Calculated properties

HSE06 gives MgSb4Sn2Zn (space group P2221) (2 + 2 superlattice) a mean interatomic distance between magnesium and its 4 nearest neighbouring atoms of 2.794 angstrom.
HSE06 gives Cd4HgMgSe4Te2 (space group Pmm2) (1 + 1 superlattice) a mean interatomic distance between magnesium and its 4 nearest neighbouring atoms of 2.689 angstrom.